First-principles data

formula & system & theory & remark & Si 2p3/2 binding energy (referenced to the vacuum level of the adsorbate-free surface, calibrated to one measured line) [eV] & Si 2p3/2 core-level shift with respect to the substrate line [eV] \\
\hline
α-cristobalite SiO2(101) with 4.9 Si-CH3 per nm² & surface Si atom (bonded to 3 O, and to O of the adsorbate; 2.1 Å below the adsorbate-free surface's top heavy atom) beside reacted acetylacetone (enol) (turned into C6H11O2 (with CH3 from the slab, on Si)), coverage 0.61 per nm² & PBEsol ΔSCF on r²SCAN+rVV10 geometries & its lab check passed, but had no case like this; other products may be lower & 107.33 & 0.11 \\